Calculated properties

* HfO₉Pb₃Ti₂ (P4/mmm): r2SCAN meta-GGA hole effective mass mh* harmonically averaged over directions 0.456 m0
* Al₂Ga₃InN₆ (Cm), +3% biaxial (001) strain at constant perpendicular cell length: PET-OMat-S (machine-learned potential) energy relative to the unstrained structure 24.49 meV atom⁻¹, mean in-plane normal stress in the tension-positive convention 10.25 GPa
* Ta4VC5 (R-3m): optB88-vdW DOS within ~0.2 eV of EF 0.400 states/eV per atom
* Ge₄SSeTe₂ (P2/m): DFT (PBE) lowest zone-center optical phonon frequency (negative if imaginary) -120.1 cm^-1